First-principles data

We ran r²SCAN on Ca at the Al position complexed with Si at the Al position in wurtzite AlN (charge state 0) (remark: such values missed their lab check) and found that its initial-state N 1s binding-energy shift from the perfect crystal (one atom 1.2 Å from the defect's centre) is -0.15 eV, its initial-state N 1s binding-energy shift from the perfect crystal (one atom 2.3 Å from the defect's centre) is 0.89 eV, its initial-state N 1s binding-energy shift from the perfect crystal (one atom 2.4 Å from the defect's centre) is 0.82 eV, its initial-state N 1s binding-energy shift from the perfect crystal (one atom 2.7 Å from the defect's centre, the lower in value of 2 sorts there) is -1.03 eV, its initial-state N 1s binding-energy shift from the perfect crystal (one atom 2.7 Å from the defect's centre, the higher in value of 2 sorts there) is -0.73 eV and its initial-state N 1s binding-energy shift from the perfect crystal (one atom 3.2 Å from the defect's centre) is 0.69 eV.

When Mg at the Si position complexed with a Si-on-N antisite in beta-Si3N4 (+1 charge state, on the 3-fold coordinated N site (N–Si = 1.73 Å)) is calculated with r²SCAN (remark: such values missed their lab check), the initial-state N 1s binding-energy shift from the perfect crystal (mean over 2 atoms 4.1 Å from the defect's centre) is 0.69 eV and the initial-state N 1s binding-energy shift from the perfect crystal (one atom 4.3 Å from the defect's centre) is 0.53 eV.

When a N monovacancy in Si2N2O (Cmc21, no. 36) (charge state +3) is calculated with r²SCAN (remark: such values missed their lab check; metastable, as the same atoms form a lower defect; a lower, rearranged state exists), the initial-state N 1s binding-energy shift from the perfect crystal (one atom 2.9 Å from the defect's centre, the 2nd highest in value of 4 sorts there) is 2.16 eV, the initial-state N 1s binding-energy shift from the perfect crystal (one atom 2.9 Å from the defect's centre, the highest in value of 4 sorts there) is 2.47 eV, the initial-state O 1s binding-energy shift from the perfect crystal (one atom 2.9 Å from the defect's centre) is 2.25 eV, the initial-state O 1s binding-energy shift from the perfect crystal (one atom 3.5 Å from the defect's centre) is 1.34 eV, the initial-state N 1s binding-energy shift from the perfect crystal (one atom 4.5 Å from the defect's centre) is 2.96 eV and the initial-state O 1s binding-energy shift from the perfect crystal (one atom 4.6 Å from the defect's centre) is 3.15 eV.

When Sc at the B position in zinc-blende BN (charge state 0) is calculated with r²SCAN (remark: such values missed their lab check), the initial-state N 1s binding-energy shift from the perfect crystal (mean over 4 atoms 1.9 Å from the defect's centre) is -1.13 eV and the initial-state N 1s binding-energy shift from the perfect crystal (mean over 4 atoms 3.0 Å from the defect's centre) is 0.14 eV.